Simulation summary

BaZnIn intermetallic (Pnma) / r2SCAN+rVV10 / formation energy from the elements -0.43 eV per atom
monoclinic Co4Al13 (C2/m), (310) surface, no spin / DFT-r2SCAN / surface energy per unit area 1.48 J/m2
iron nickel germanide (Fe3Ni12Ge) (P4/mmm), (114)-oriented surface / DFT-r2SCAN (remark: on (114), next to Fe and Ni) / E_ads(dissociated H2O, adjacent fragments, r2SCAN) -1.06 eV
Sr16TiGe15O48 (Fm-3m), (100) surface / DFT-r2SCAN (remark: may be polar) / surface energy per unit area 1.31 J/m2